First-principles data

compound; space group; system; functional; remark; result
Ca3PbMo2O10; Pmm2; -; r²SCAN+rVV10; -; volume 16.7 Å³ per atom
ordered GaTe0.5S0.5; -; neutral Ga-site vacancy (VGa) (next to 1 Ga and 3 S) in a sheet, supercell of 48 atoms; r2SCAN; doubtful; work function 5.22 eV